{"compound": "ZnO", "system": "Cu–S defect pair (Cu_Zn–S_O), charge +1, spin 1, about Cs symmetry, nucleus: Cu with 3 O at 1.88 to 1.90 Å and 1 S at 2.24 Å, part of the defect and with the most spin", "method": "hybrid DFT (HSE06)", "remark": "transition-metal guests' couplings missed their lab check; much of the isotropic part may be the PAW potential's error; the orbital term is left out, and may be large", "principal ⁶³Cu hyperfine value (smallest in size) [MHz]": -193, "principal ⁶³Cu hyperfine value (middle in size) [MHz]": -208, "principal ⁶³Cu hyperfine value (largest in size) [MHz]": -343, "core-polarization part of the isotropic ⁶³Cu hyperfine coupling [MHz]": -131}
{"compound": "sapphire (Al2O3)", "system": "Ca–Cu defect pair (Ca_Al–Cu_i), charge +2, spin 1, about C1 symmetry, nucleus: Cu with 6 O at 1.87 to 1.92 Å and 1 Al at 2.27 Å, part of the defect and with the most spin", "method": "hybrid DFT (HSE06)", "remark": "transition-metal guests' couplings missed their lab check; much of the isotropic part may be the PAW potential's error; the orbital term is left out, and may be large", "principal ⁶³Cu hyperfine value (smallest in size) [MHz]": -281, "principal ⁶³Cu hyperfine value (middle in size) [MHz]": -286, "principal ⁶³Cu hyperfine value (largest in size) [MHz]": -311, "core-polarization part of the isotropic ⁶³Cu hyperfine coupling [MHz]": -146}